A primary knock-on phosphorus atom in cubic GaP in F-43m (bonded to 4 Ga, 144-atom cell at 0 K, kicked along [-0.2 -1 -0.57], 29° from pointing at a bonded neighbour, on a line that passes 1.1 Å from the Ga atom 2.1 Å ahead) was studied in r2SCAN molecular dynamics (remark: not checked against measurements; may be off, as a trajectory didn't conserve energy well; a repeat with smaller time steps gave another threshold), where its displacement threshold T_d for generating any Frenkel pair equals 41.0 eV.
Within r2SCAN molecular dynamics, a primary knock-on phosphorus atom in cubic InP in F-43m (bonded to 4 In, 144-atom cell at 0 K, kicked along [0.17 -1 0.01], 48° from pointing at a bonded neighbour, on a line that passes 1.7 Å from the In atom 4.6 Å ahead) (remark: not checked against measurements) is found to have a displacement threshold energy E_d for creating a stable defect of any kind of 15.0 eV and a displacement threshold T_d for generating any Frenkel pair of 15.0 eV.
Within r2SCAN molecular dynamics, a recoiling Sb atom in Sb2Te3 (tetradymite structure, bonded to 6 Te, 140-atom cell at 0 K, at r2SCAN+rVV10's lattice, kicked about 3° off [000-1], 49° from pointing at a bonded neighbour, on a line that passes 2.3 Å from the Sb atom 4.0 Å ahead) (remark: not checked against measurements) is found to have a displacement threshold energy E_d for creating a stable defect of any kind of 5.51 eV.
A recoiling Hf atom in HfO2 (monoclinic baddeleyite structure, axes a < b < c, β = 99°, bonded to 7 O, 192-atom cell at 0 K, kicked about 3° off the line of one of its bonds, away from that neighbour, 16° from pointing at a bonded neighbour, 68° from the c axis, on a line that passes 0.6 Å from the O atom 2.1 Å ahead) was studied in r2SCAN molecular dynamics (remark: this method missed its lab check in oxides), where its displacement threshold energy E_d for creating a stable defect of any kind equals 59.0 eV and its displacement threshold T_d for generating any Frenkel pair equals 59.0 eV.
Within r2SCAN molecular dynamics, a primary knock-on gallium atom in hexagonal GaN in P6_3mc (wurtzite structure, bonded to 4 N, 192-atom cell at 0 K, kicked about 3° off [0001], 3° from pointing at a bonded neighbour, on a line that passes 0.1 Å from the N atom 1.9 Å ahead) (remark: not checked against measurements) is found to have a displacement threshold energy E_d for creating a stable defect of any kind of 41.0 eV and a displacement threshold T_d for generating any Frenkel pair of 41.0 eV.